[r2SCAN+rVV10] H-terminated InN(0001), reaction H2O(g) + H* → OH* + H2(g) (exchange with a surface group; the molecule's H atom bonds to the surface group's H atom, and the rest of the molecule stays on the surface) at a surface In atom, three-quarters of the surface atoms H-terminated, A = 1.30 nm² per cell: d(H–H) at the TS (bond formed) = 0.82 Å, TS bond length of the O–H bond that is cleaved = 1.66 Å, TS bond length of the In–H bond that is cleaved = 2.13 Å, lower bound on the imaginary frequency of the transition state = 241 cm-1